First-principles data

When UPuBr6 (space group No. 174) is calculated with r²SCAN+rVV10 (remark: the magnetic order is undecided), the largest local moment is 4.96 μ_B, the spontaneous magnetization is 0.39 T, the absolute DOS spin polarization at EF is 100 % and the energy of the lowest non-ferromagnetic order relative to the ferromagnetic state is 3 meV per magnetic atom. We ran r²SCAN on FeSbAs (space group No. 31) and found that its largest local moment is 2.05 μ_B, its spontaneous magnetization is 0.10 T, its absolute DOS spin polarization at EF is 22 % and its energy of the lowest non-ferromagnetic order relative to the ferromagnetic state is -23.8 meV per magnetic atom. When NbVOF5 (space group No. 1) is calculated with r²SCAN+U (remark: the magnetic order is undecided), the largest local moment is 2.11 μ_B, the spontaneous magnetization is 0.33 T and the energy of the lowest non-ferromagnetic order relative to the ferromagnetic state is 0.0 meV per magnetic atom. When KEuPt2P2 (space group No. 164) is calculated with r²SCAN (remark: the magnetic order is undecided), the largest local moment is 6.65 μ_B, the spontaneous magnetization is 0.56 T, the absolute DOS spin polarization at EF is 22 % and the energy of the lowest non-ferromagnetic order relative to the ferromagnetic state is 0.0 meV per magnetic atom. When Y2MgFeO6 (space group No. 14) is calculated with r²SCAN+U, the largest local moment is 3.33 μ_B, the spontaneous magnetization is 0.00 T and the energy of the lowest non-ferromagnetic order relative to the ferromagnetic state is -4.6 meV per magnetic atom. When Co (cobalt) (space group No. 194) is calculated with r²SCAN, the largest local moment is 1.94 μ_B, the spontaneous magnetization is 1.96 T, the absolute DOS spin polarization at EF is 63 % and the energy of the lowest non-ferromagnetic order relative to the ferromagnetic state is 63 meV per magnetic atom. In experiments on Co (hcp, P63/mmc), the saturation magnetisation is 1.817 T. In experiments on Co (phase not stated), the ordered moment is 1.71 μB (for Co, net of 3d and 4s parts, neutron diffraction). When CaFe2GeO6 (space group No. 5) is calculated with r²SCAN+U, the largest local moment is 4.00 μ_B, the spontaneous magnetization is 0.00 T and the energy of the lowest non-ferromagnetic order relative to the ferromagnetic state is -150 meV per magnetic atom. When BaCaBi (space group No. 194) is calculated with r²SCAN, the largest local moment is 0.09 μ_B, the spontaneous magnetization is 0.03 T and the absolute DOS spin polarization at EF is 13 %. We ran r²SCAN on Li3Mg2OsO6 (space group No. 12) and found that its largest local moment is 1.41 μ_B, its spontaneous magnetization is 0.00 T and its energy of the lowest non-ferromagnetic order relative to the ferromagnetic state is -19 meV per magnetic atom. When Ca3MnNi8 (space group R3m) is calculated with r²SCAN, the largest local moment is 3.66 μ_B, the spontaneous magnetization is 0.44 T, the absolute DOS spin polarization at EF is 45 % and the energy of the lowest non-ferromagnetic order relative to the ferromagnetic state is 17 meV per magnetic atom. We ran r²SCAN+U on CrIrO4 (space group No. 65) (remark: the magnetic order is undecided) and found that its largest local moment is 2.21 μ_B, its spontaneous magnetization is 0.31 T, its absolute DOS spin polarization at EF is 1 % and its energy of the lowest non-ferromagnetic order relative to the ferromagnetic state is 3.1 meV per magnetic atom. When Cu3Ru4O12 (space group P-1) is calculated with r²SCAN (remark: the magnetic order is undecided), the largest local moment is 1.27 μ_B, the spontaneous magnetization is 0.00 T and the absolute DOS spin polarization at EF is 0.0 %. We ran r²SCAN on VPSe3 (vanadium phosphorus triselenide) (space group No. 12) and found that its largest local moment is 2.36 μ_B, its spontaneous magnetization is 0.00 T and its energy of the lowest non-ferromagnetic order relative to the ferromagnetic state is -188 meV per magnetic atom. We ran r²SCAN on TaCr2B4P (space group No. 187) and found that its largest local moment is 1.96 μ_B, its spontaneous magnetization is 0.00 T, its absolute DOS spin polarization at EF is 0.0 % and its energy of the lowest non-ferromagnetic order relative to the ferromagnetic state is -50 meV per magnetic atom. We ran r²SCAN+U on CsFeMoBr6 (space group C2) and found that its largest local moment is 3.61 μ_B, its spontaneous magnetization is 0.00 T and its energy of the lowest non-ferromagnetic order relative to the ferromagnetic state is -1 meV per magnetic atom. When Sr5Cr4O9 (space group No. 38) is calculated with r²SCAN+U, the largest local moment is 2.84 μ_B, the spontaneous magnetization is 0.00 T and the energy of the lowest non-ferromagnetic order relative to the ferromagnetic state is -222 meV per magnetic atom. We ran r²SCAN on Ca2LuRuO6 (space group P21/c) and found that its largest local moment is 1.60 μ_B, its spontaneous magnetization is 0.00 T and its energy of the lowest non-ferromagnetic order relative to the ferromagnetic state is -27 meV per magnetic atom. We ran r²SCAN on BaYCuFeO5 (space group P4/nmm) and found that its largest local moment is 3.53 μ_B, its spontaneous magnetization is 0.00 T and its energy of the lowest non-ferromagnetic order relative to the ferromagnetic state is -14 meV per magnetic atom. We ran r²SCAN on Eu2O2Te (space group No. 139) and found that its largest local moment is 6.12 μ_B, its spontaneous magnetization is 1.35 T, its absolute DOS spin polarization at EF is 75 % and its energy of the lowest non-ferromagnetic order relative to the ferromagnetic state is 7 meV per magnetic atom. When V3MnB2 (space group No. 38) is calculated with r²SCAN, the largest local moment is 2.31 μ_B, the spontaneous magnetization is 0.03 T and the absolute DOS spin polarization at EF is 20 %. When CsNiVF6 (space group No. 74) is calculated with r²SCAN+U, the largest local moment is 1.75 μ_B, the spontaneous magnetization is 0.00 T and the energy of the lowest non-ferromagnetic order relative to the ferromagnetic state is -8 meV per magnetic atom. We ran r²SCAN on NiMn2FeO6 (space group No. 146) and found that its largest local moment is 3.85 μ_B and its spontaneous magnetization is 1.66 T. When MnO(SO4)·H2O (space group No. 5) is calculated with r²SCAN, the largest local moment is 2.09 μ_B, the spontaneous magnetization is 0.00 T and the energy of the lowest non-ferromagnetic order relative to the ferromagnetic state is -89 meV per magnetic atom. We ran r²SCAN on BaMnO4 (barium manganate) (space group No. 141) and found that its largest local moment is 0.81 μ_B, its spontaneous magnetization is 0.11 T, its absolute DOS spin polarization at EF is 100 % and its energy of the lowest non-ferromagnetic order relative to the ferromagnetic state is 12.2 meV per magnetic atom.